Calculated properties

formula; space group; theory; ρ_calc [g/cm^3]; average distance from each atom to its closest neighbor [Å]; a [Å]; c [Å]; closest interatomic contact involving tungsten [Å]
HfW; R-3m, #166; r²SCAN; 16.14; 2.959; 2.994; 14.41; 2.959